Simulation summary

ZrPdAg (I4mm), (100) surface, 8.7 Å film by PBEsol => surface energy 2.12 J/m2
orthorhombic cadmium zinc sulfide (CdZn2S3) (Imm2, #44), (100) surface plane, 9.7 Å film by Stillinger-Weber (force field) => surface energy 1.08 J/m2
monoclinic Cs2PuO2Cl4 (C2/m, #12), (001) surface plane, 11.8 Å film by vdW-DF2 (remark: doubtful: it includes the strain energy of another functional's geometry) => surface energy 0.14 J/m2
tetragonal intermetallic SrHfPt (P4/nmm, #129), (100) surface plane, 7.0 Å film by MS0 (remark: doubtful: it includes the strain energy of another functional's geometry) => surface energy 1.20 J/m2
tetragonal intermetallic Zr4AuAg (P4/mmm, #123), (101) surface plane, 12.5 Å film by HSE06 (remark: doubtful: it includes the strain energy of another functional's geometry) => surface energy 1.94 J/m2
tetragonal lanthanum gold germanide (La2AuGe) (P4/mmm, #123), (110) surface plane, 5.1 Å film by r2SCAN+SOC (remark: doubtful: it includes the strain energy of another functional's geometry) => surface energy 0.75 J/m2
rhombohedral intermetallic SrIrNiZn (R3m, #160), (11-20) surface plane, 4.2 Å film by HSEsol (remark: doubtful: it includes the strain energy of another functional's geometry) => surface energy 1.34 J/m2
BaMgS2 (Pnma), (001) surface, 13.8 Å film by PBEsol => surface energy 0.58 J/m2